Calculated properties

With r2SCAN meta-GGA, we obtain for BaCrN2 (Cmce) a density of states at the Fermi level of 0.19 per eV per atom.
With r2SCAN meta-GGA, we obtain for eta-Mo3Mn3C a density of states at the Fermi level of 0.52 per eV per atom.